DFT results

With HSE12s, we obtain for ScAgGa [P-6m2] a c33 of 124.7 GPa, a c44 of 46.17 GPa and a Poisson's ratio (Voigt–Reuss–Hill average) of 0.254.

Calculations on Ni4ZnAl3 [P4/mmm] with PBEsol yield a c33 of 202.5 GPa, a c44 of 125.4 GPa and a Poisson's ratio (Voigt–Reuss–Hill average) of 0.332.

With PBEsol, we obtain for Pd2Sn [P-62m] a c33 of 160.5 GPa, a c44 of 54.52 GPa and a Poisson's ratio (Voigt–Reuss–Hill average) of 0.368.

Calculations on LiAgSc2Se4 [I-4] with PBEsol yield a c33 of 50.30 GPa, a c44 of 10.01 GPa, a maximum zone-centre phonon frequency ω_max of the modelled cell of 313.7 1/cm, a Poisson's ratio (Voigt–Reuss–Hill average) of 0.415, a polycrystalline longitudinal elastic wave velocity v_l of 3.511 km s⁻¹ and a shear sound speed (polycrystalline) of 1.339 km s⁻¹.

With PBEsol, we obtain for Mg3VRh4 [R-3m] a c33 of 275.6 GPa, a c44 of 70.48 GPa, a Poisson's ratio (Voigt–Reuss–Hill average) of 0.292, a polycrystalline longitudinal elastic wave velocity v_l of 5.705 km s⁻¹, a shear sound speed (polycrystalline) of 3.094 km s⁻¹ and an elastic Debye temperature θ_D of 424.9 K.

With HSE06, we obtain for V5B2C [I4/mcm] a c33 of 524.5 GPa, a c44 of 232.3 GPa and a Poisson's ratio (Voigt–Reuss–Hill average) of 0.195.

Calculations on Ta3V2C5 [I4/mmm] with PBEsol yield a c33 of 701.8 GPa, a c44 of 181.3 GPa, a Poisson's ratio (Voigt–Reuss–Hill average) of 0.224, a polycrystalline longitudinal elastic wave velocity v_l of 7.384 km s⁻¹, a shear sound speed (polycrystalline) of 4.403 km s⁻¹ and an elastic Debye temperature θ_D of 668.8 K.

Calculations on RbLuO2 [P63/mmc] with PBEsol yield a c33 of 172.7 GPa, a c44 of 33.92 GPa, a Poisson's ratio (Voigt–Reuss–Hill average) of 0.255, a polycrystalline longitudinal elastic wave velocity v_l of 4.642 km s⁻¹, a shear sound speed (polycrystalline) of 2.664 km s⁻¹ and an elastic Debye temperature θ_D of 350.3 K.

Calculations on YSc2ZrSb2 [I4mm] with PBEsol yield a c33 of 165.7 GPa, a c44 of 44.39 GPa, a Poisson's ratio (Voigt–Reuss–Hill average) of 0.273, a polycrystalline longitudinal elastic wave velocity v_l of 4.904 km s⁻¹, a shear sound speed (polycrystalline) of 2.740 km s⁻¹ and an elastic Debye temperature θ_D of 318.5 K.

With PBEsol, we obtain for Th2Pd2In [P4/mbm] a c33 of 149.4 GPa, a c44 of 43.96 GPa, a Poisson's ratio (Voigt–Reuss–Hill average) of 0.356, a polycrystalline longitudinal elastic wave velocity v_l of 3.768 km s⁻¹, a shear sound speed (polycrystalline) of 1.784 km s⁻¹ and an elastic Debye temperature θ_D of 209.4 K.

With PBEsol, we obtain for Ta2Mn3Ni [P63/mmc] a c33 of 463.7 GPa, a c44 of 108.9 GPa, a maximum zone-centre phonon frequency ω_max of the modelled cell of 342.4 1/cm, a Poisson's ratio (Voigt–Reuss–Hill average) of 0.309, a polycrystalline longitudinal elastic wave velocity v_l of 5.808 km s⁻¹ and a shear sound speed (polycrystalline) of 3.054 km s⁻¹.

With PBEsol, we obtain for Pd7SnGe2 [I4/mmm] a c33 of 238.9 GPa, a c44 of 56.68 GPa, a Poisson's ratio (Voigt–Reuss–Hill average) of 0.353, a polycrystalline longitudinal elastic wave velocity v_l of 4.819 km s⁻¹, a shear sound speed (polycrystalline) of 2.294 km s⁻¹ and an elastic Debye temperature θ_D of 305.6 K.

Calculations on TaNb4V2N7 [P-6m2] with PBEsol yield a c33 of 830.8 GPa, a c44 of 234.9 GPa and a Poisson's ratio (Voigt–Reuss–Hill average) of 0.221.

With PBEsol, we obtain for SrCa8Mg4 [I4/mmm] a c33 of 35.34 GPa, a c44 of 8.68 GPa and a Poisson's ratio (Voigt–Reuss–Hill average) of 0.305.

Calculations on V2Pd [P4/nmm] with PBEsol yield a c33 of 254.0 GPa, a c44 of 50.35 GPa, a Poisson's ratio (Voigt–Reuss–Hill average) of 0.372, a polycrystalline longitudinal elastic wave velocity v_l of 5.683 km s⁻¹, a shear sound speed (polycrystalline) of 2.567 km s⁻¹ and an elastic Debye temperature θ_D of 361.9 K.

Calculations on RuCoAl2 [Cmmm] with PBEsol (remark: doubtful: it relaxed to a cell whose proportions differ from the given one's by over 8%) yield a c33 of 342.4 GPa, a c44 of 133.9 GPa, a Poisson's ratio (Voigt–Reuss–Hill average) of 0.256, a polycrystalline longitudinal elastic wave velocity v_l of 7.072 km s⁻¹, a shear sound speed (polycrystalline) of 4.052 km s⁻¹ and an elastic Debye temperature θ_D of 580.7 K.

Calculations on Hf2Zr2TiN5 [I4mm] with PBEsol yield a c33 of 563.7 GPa, a c44 of 128.1 GPa, a Poisson's ratio (Voigt–Reuss–Hill average) of 0.251, a polycrystalline longitudinal elastic wave velocity v_l of 7.132 km s⁻¹, a shear sound speed (polycrystalline) of 4.115 km s⁻¹ and an elastic Debye temperature θ_D of 607.6 K.

With r2SCAN, we obtain for Lu3Ru2Ni [P4/mmm] a c33 of 216.6 GPa, a c44 of 47.33 GPa, a Poisson's ratio (Voigt–Reuss–Hill average) of 0.297, a polycrystalline longitudinal elastic wave velocity v_l of 4.067 km s⁻¹, a shear sound speed (polycrystalline) of 2.187 km s⁻¹ and an elastic Debye temperature θ_D of 277.5 K.

Calculations on HfTi2Mn8Zn [P3m1] with PBEsol yield a c33 of 363.0 GPa, a c44 of 69.34 GPa and a Poisson's ratio (Voigt–Reuss–Hill average) of 0.354.

With PBEsol, we obtain for ilmenite-type zinc metagermanate [R-3] a c33 of 264.6 GPa, a c44 of 26.43 GPa, a Poisson's ratio (Voigt–Reuss–Hill average) of 0.363, a polycrystalline longitudinal elastic wave velocity v_l of 6.474 km s⁻¹, a shear sound speed (polycrystalline) of 3.006 km s⁻¹ and an elastic Debye temperature θ_D of 468.8 K.

Calculations on RuIrO4 [I41md] with PBEsol yield a c33 of 634.9 GPa, a c44 of 114.8 GPa, a Poisson's ratio (Voigt–Reuss–Hill average) of 0.342, a polycrystalline longitudinal elastic wave velocity v_l of 6.734 km s⁻¹, a shear sound speed (polycrystalline) of 3.303 km s⁻¹ and an elastic Debye temperature θ_D of 506.0 K.

With PBEsol, we obtain for BaAg4Sb2 [P42/mnm] a c33 of 114.0 GPa, a c44 of 27.18 GPa and a Poisson's ratio (Voigt–Reuss–Hill average) of 0.364.

With HSE06, we obtain for Pt5Sn2 [P4/mmm] a c33 of 252.8 GPa, a c44 of 87.35 GPa and a Poisson's ratio (Voigt–Reuss–Hill average) of 0.341.

With PBEsol, we obtain for Ta3W4Mo [P4/mmm] a c33 of 456.7 GPa, a c44 of 101.0 GPa, a Poisson's ratio (Voigt–Reuss–Hill average) of 0.321, a polycrystalline longitudinal elastic wave velocity v_l of 4.909 km s⁻¹, a shear sound speed (polycrystalline) of 2.519 km s⁻¹ and an elastic Debye temperature θ_D of 331.6 K.